Simulation summary

Within r²SCAN, Zr6AuBi in I4/mmm, No. 139 is found to have a ρλ along the worst axis of 22.3 ×10⁻¹⁶ Ω m². Sr2Ir4GaSn3 in P-4m2, No. 115 was studied in r²SCAN, where its ρλ along the worst axis equals 35.9 ×10⁻¹⁶ Ω m².